Computed values

| formula | symmetry | case | theory | remark | result |
|---|---|---|---|---|---|
| TiSi2 | #70 | migration of the helium interstitial | r2SCAN+rVV10 on rescaled r2SCAN geometries | not checked against measurements | 3D migration energy barrier E_m without zero-point correction 0.27 eV; activation energy for three-dimensional migration including r2SCAN zero-point energy 0.23 eV |
| W | #229 | migration of the iodine interstitial | PBEsol on rescaled r2SCAN geometries | not checked against measurements; the small cell strains the interstitial, raising its energy; the small cell strains the saddle, raising its energy | 3D migration energy barrier E_m without zero-point correction 0.41 eV; activation energy for three-dimensional migration including r2SCAN zero-point energy 0.40 eV |
| RuAl | Pm-3m | N migration by the interstitial mechanism | r2SCAN+rVV10 on rescaled r2SCAN geometries | not checked against measurements | 3D migration energy barrier E_m without zero-point correction 2.07 eV; activation energy for three-dimensional migration including r2SCAN zero-point energy 2.04 eV |
| Nb | #229 | migration of the oxygen interstitial | DFT (r2SCAN) | this method missed its lab check on diffusivities | 3D migration energy barrier E_m without zero-point correction 1.13 eV; E_m (3D diffusion, with ZPE) 1.11 eV |